Calculated properties

We ran PBE on an In$_\text{Si}$ center (next to 2 Si and 4 Ti) in WTi$_3$Si$_8$ (C2, No. 5) (1 out of 24) and found that its density of states within about 0.4 eV of the Fermi energy is 0.387 states/eV per atom.